First-principles data

Ba5AgZn4 in P4/mmm, (101) surface, 11.8 Å film
functional: r2SCAN+SOC
remark: doubtful: it includes the strain energy of another functional's geometry
surface energy: 0.59 J/m²

cubic Ti-V-Mo-Co compound TiVMoCo in No. 216, (110) facet, 4.2 Å thick layer
functional: r2SCAN
surface energy: 2.53 J/m²

monoclinic Mg-Y-Ga compound Mg2YGa4 in No. 15, (001) facet, 11.5 Å thick layer
functional: HSE06
remark: doubtful: it includes the strain energy of another functional's geometry
surface energy: 0.94 J/m²

tetragonal Ba-Rh compound Ba2Rh in No. 136, (001) facet, 11.4 Å thick layer
functional: MACE-MPA-0 (machine-learned potential)
surface energy: 0.42 J/m²

trigonal MoO6RbTe in No. 149, (11-20) facet, 8.0 Å thick layer
functional: PBEsol
surface energy: 0.30 J/m²

tetragonal La-Sc-Ag compound La2ScAg in No. 99, (110) facet, 15.1 Å thick layer
functional: PBEsol
surface energy: 0.90 J/m²

tetragonal cesium lithium magnesium sulfide CsLiMgS2 in No. 119, (100) facet, 8.3 Å thick layer
functional: PET-OMAD-S (machine-learned potential)
surface energy: 0.47 J/m²

rhombohedral gold indium antimonide Au4In2Sb in No. 166, (10-11) facet, 9.3 Å thick layer
functional: LDA
remark: doubtful: it includes the strain energy of another functional's geometry
surface energy: 0.62 J/m²